ordered Rb0.25K0.75InSbH (R3m)
functional: AM05
remark: doubtful: it includes the strain energy of another functional's geometry
enthalpy of mixing ΔH$_{mix}$ from the R3m end members KInSbH and RbInSbH: 0.263 meV per atom

Rb$_3$KIn$_4$Sb$_4$H$_4$ (R3m, rhombohedral)
functional: DFT-r2SCAN
enthalpy of mixing ΔH$_{mix}$ from the R3m end members KInSbH and RbInSbH: 0.355 meV per atom